{"formula": "RbK2TlBr4", "sg": "P2/m, monoclinic", "case": "+3.6% biaxial strain in the (001) plane", "xc": "r2SCAN", "unit-cell edge length a [Å]": 8.487, "lattice parameter b [Å]": 4.905, "unit cell dimension c [Å]": 7.944, "mass per unit volume [g/cm3]": 3.695, "mean NN distance [Å]": 3.356, "minimum first-shell coordination distance d_min of Rb [Å]": 3.438}
{"formula": "Zr3S4Te2", "sg": "P3m1, trigonal", "case": "-3% biaxial strain in the (0001) plane", "xc": "r2SCAN+D3(BJ)", "unit-cell edge length a [Å]": 3.650, "unit cell dimension c [Å]": 18.86, "mass per unit volume [g/cm3]": 5.015, "mean NN distance [Å]": 2.616, "minimum first-shell coordination distance d_min of Te [Å]": 2.888, "maximum first-shell Te–neighbour separation r_max [Å]": 2.890}
{"formula": "Ti3Sn", "sg": "Pm-3m, cubic", "xc": "r2SCAN", "unit-cell edge length a [Å]": 4.155, "mass per unit volume [g/cm3]": 6.074, "mean NN distance [Å]": 2.938, "Ti–neighbour distance averaged over the 12 closest atoms [Å]": 2.938, "experimental value": "Ti3Sn (P63/mmc): density = 6 g/cm³"}
{"formula": "Hf4TaW3Si4", "sg": "I-42m, tetragonal", "case": "-0.75% biaxial strain in the (001) plane", "xc": "PBEsol", "unit-cell edge length a [Å]": 5.255, "unit cell dimension c [Å]": 14.40, "mass per unit volume [g/cm3]": 13.02, "mean NN distance [Å]": 2.660, "minimum first-shell coordination distance d_min of Hf [Å]": 2.711, "maximum first-shell Hf–neighbour separation r_max [Å]": 2.724}